Computed values

DFT-r2SCAN run on Rh4In3Sn [I4/mmm] finished: atomic volume = 16.5 A^3/atom
r2SCAN+rVV10 run on Ba2TeSe4 [No. 11] finished: hull distance = 61 meV/atom, E_coh = 3.90 eV atom⁻¹, volumetric mass density = 5.34 g/cm3, ΔEf with SOC = -1.358 eV atom⁻¹
DFT-r2SCAN run on SrIrAs2 [No. 63] finished: abs. cross section per particle volume (small sphere in water, 400–700 nm) = 21 μm²/μm³, abs. cross section per particle volume (small sphere in water, 700–1350 nm) = 9.1 μm²/μm³
DFT-r2SCAN run on Sr2PbSnO6 [No. 14] finished: main component Vzz of the EFG tensor at Sn = 1.02 ×10²¹ V/m², quadrupole asymmetry parameter for tin = 0.75
r2SCAN+rVV10 run on Y4PtAsTe2 [No. 10] finished: mean imaginary part of the interband dielectric function from 800 to 2500 nm = 13
r2SCAN+U run on V5O12 [No. 1] finished: effective hole mass 15° away from the [101] direction = 2.3 m₀, effective hole mass 29° away from the [1−1−1] direction = 3.2 m₀, effective hole mass 19° away from the [110] direction = 15 m₀
DFT-r2SCAN run on Ca2NbPt3Si4 [No. 115] finished: absorptive part of the interband relative permittivity at 0.5 eV = 51, absorptive part of the interband relative permittivity at 0.75 eV = 38, absorptive part of the interband relative permittivity at 1 eV = 28, absorptive part of the interband relative permittivity at 1.25 eV = 28, absorptive part of the interband relative permittivity at 1.5 eV = 24, absorptive part of the interband relative permittivity at 2 eV = 24
DFT-HSE06 run on Rh5Sb [No. 65] finished: calculated Eg = 0.00 eV
DFT-r2SCAN run on CsHS2O6F2 [No. 15] finished: calculated minimum direct band gap = 6.66 eV
DFT-r2SCAN run on Ga4GeS4 [No. 205] finished: VBM-referenced center of mass of the occupied Ge 4p partial DOS = -1.89 eV, 3p orbital population per S atom (occupied states) = 4.5, VBM-referenced center of mass of the occupied S 3p partial DOS = -2.78 eV
DFT-r2SCAN run on Y2Rh5Ga4 [No. 69] finished: 450 nm reflectance = 52 %, 550 nm reflectance = 56 %, 633 nm reflectance = 60 %, 650 nm reflectance = 60 %
r2SCAN+rVV10 run on PuBrCl3 [No. 63] finished: atomic volume = 30.1 A^3/atom
DFT-r2SCAN run on Zr2TiNi3PdAs4 [No. 6] finished: atomic volume = 16.3 A^3/atom
DFT-r2SCAN run on Rh10As4P [R-3m] finished: plasma frequency ωp = 5.85 eV, rms band velocity at the Fermi level = 7.64 ×10⁵ m/s, electrical resistivity times electron MFP = 11.3 ×10⁻¹⁶ Ω m², lowest plasma frequency ωp = 5.40 eV, plasma frequency along the direction where it is highest = 6.06 eV, ρλ along the most favorable axis = 10.6 ×10⁻¹⁶ Ω m²
DFT-r2SCAN run on Sc2RuZn4 [No. 129] finished: CIELAB lightness L* = 79, color coordinate a* = 1, CIELAB b* = 0.00, C*ab = 1
DFT-r2SCAN run on CaCoRuC2 [I-4m2] finished: formation energy per atom = 0.03 eV atom⁻¹
r2SCAN+rVV10 run on K3NdAs2S8 [No. 15] finished: hole effective mass mh* at 8° from the (100) normal = 0.99 m₀, hole mass along the b-axis = 1.1 m₀, mh* (8° from c) = 4.7 m₀
DFT-r2SCAN run on Ca2PdAg6 [C2/m] finished: 450 nm reflectance = 56 %, 550 nm reflectance = 73 %, 633 nm reflectance = 79 %, 650 nm reflectance = 79 %
DFT-r2SCAN run on Y3TiGa12 [No. 123] finished: unscreened plasma energy of the conduction electrons = 5.32 eV, smallest principal Drude plasma energy ħω_p = 4.85 eV, lowest-energy plasmon = 14.46 eV, Q_LSP (−ε′/ε″) at 633 nm = 0.29, solar absorptance at zero transmittance = 30 %, visible light transmission (VLT) through a 10 nm film = 14 %
r2SCAN+rVV10 shifted to the HSE06 gap run on C7H9AuN4S2 [No. 2] finished: static refractive index n(0) = 1.87, optical dielectric constant = 3.48, refractive index at 589 nm = 1.93, optical birefringence (λ → ∞) = 0.273, optical anisotropy Δn (589 nm) = 0.306, νd = 20
DFT-r2SCAN run on LaPdAl4 [Cmcm] finished: shear modulus G = 55.6 GPa, elastic modulus = 137 GPa, lateral contraction ratio ν = 0.24, volumetric mass density = 5.01 g/cm3, inverse volume compressibility = 86.2 GPa, A^U = 0.17
DFT-r2SCAN run on La5Al2As [No. 140] finished: worst-axis ρ0λ = 41.1 ×10⁻¹⁶ Ω m², degree of transport spin polarisation = -2 %
DFT-r2SCAN run on ScHfGa2 [Amm2] finished: abs. cross section per particle volume (small sphere in water, 400–700 nm) = 18 μm²/μm³, abs. cross section per particle volume (small sphere in water, 700–1350 nm) = 7.3 μm²/μm³
DFT-r2SCAN run on Mg2PdGa8 [P4/mmm] finished: absorptive part of the interband relative permittivity at 3 eV = 11, absorptive part of the interband relative permittivity at 5 eV = 3.2